First-principles data

formula	case	method	remark	result
α-cristobalite SiO2(101) surface with 4.9 single silanol groups per nm²	Hf atom (in C13H17HfO4; bonded to O and 6 C, and to 2 O of the surface) of the adsorbed product of the step O-Hf(MeCp)2(OMe)* + O3 → O-Hf(MeCp)(OMe)(MeCpO3)* (earlier: Hf(MeCp)2Me(OMe) binds at O-H and loses Me as CH4), θ = 0.61 nm⁻²	r2SCAN+rVV10	the product may have lower forms	Hf–O bond length 2.00 angstrom; Hf-C bond length (min) 2.29 angstrom; Hf-C bond length (max) 2.53 angstrom; distance from Hf to the nearest surface O atom 1.96 angstrom; maximum bond length r_max(Hf–O_surf) 2.68 angstrom; height h above the top non-H atom of the adsorbate-free slab 1.6 angstrom
hydroxylated monoclinic HfO2(-111), with 2.3 terminal OH and 2.3 bridging OH per nm²	Hf atom (in Cl2HHfO; bonded to O and 2 Cl, and to 3 O of the surface) of the adsorbed product of the step O-HfCl3* + H2O → O-HfCl2(OH)* + HCl (earlier: HfCl4 binds at O-H and loses Cl as HCl), coverage 0.76 per nm²	r2SCAN+rVV10	the product may have lower forms	Hf–O bond length 2.08 angstrom; Hf-Cl bond length (min) 2.35 angstrom; Hf-Cl bond length (max) 2.60 angstrom; distance from Hf to the nearest surface O atom 1.98 angstrom; maximum bond length r_max(Hf–O_surf) 2.26 angstrom; height h above the top non-H atom of the adsorbate-free slab 0.6 angstrom
H-terminated Si(100)-(2×1) (one H per dimer atom)	Hf atom (in C3H9HfO3; bonded to 3 O, and to Si of the surface) of the adsorbed product of the step Si-H* + Hf(OMe)4 → Si-Hf(OMe)3* + MeOH, θ = 0.85 nm⁻²	r2SCAN+rVV10	the product may have lower forms	Hf–O bond length 1.90 angstrom; Hf–Si bond length to the surface 2.71 angstrom; height h above the top non-H atom of the adsorbate-free slab 2.7 angstrom
β-Si3N4(0001) surface with 6.0 NH2 and 6.0 NH groups per nm²	Hf atom (in C13H17HfO; bonded to O and 10 C, and to N of the surface) of the adsorbed product of the step N-H* + Hf(MeCp)2Me(OMe) → N-Hf(MeCp)2(OMe)* + CH4, θ = 0.67 nm⁻²	r2SCAN+rVV10	the product may have lower forms	Hf–O bond length 1.96 angstrom; Hf-C bond length (min) 2.50 angstrom; Hf-C bond length (max) 2.63 angstrom; Hf–N bond length to the surface 2.08 angstrom; height h above the top non-H atom of the adsorbate-free slab 2.2 angstrom